DFT results

We ran HSE06 on the (101) facet of CoCuSn4 (No. 123) (3.6-Å-thick slab) and found that its density of states within about 0.2 eV of the Fermi level is 0.464 states/eV per atom, its spin polarisation near the Fermi level is 9.09 % and its largest spin moment on one atom is 2.033 μB.